Computed values

1. AuLi [P4/nmm, No. 129], 2 + 2 superlattice: PET-OMAD-S (machine-learned potential) cell volume per atom 16 Å³ per atom
2. Ag3AlGa2O6 [C2/m, No. 12]: DFT (PBEsol) cell volume per atom 12 Å³ per atom